First-principles data

HfMoVN3 (Imm2) / DFT (r2SCAN) / formation energy per atom -1.14 eV/atom
Nb4GaC2P (P-6m2) / TM / formation energy per atom -0.78 eV/atom
Cu2HgSnSTe2Se (Cm) / DFT (r2SCAN) / formation energy per atom -0.25 eV/atom
MoRuNi2 (I-4m2) / r2SCAN+rVV10 / formation energy per atom 0.00 eV/atom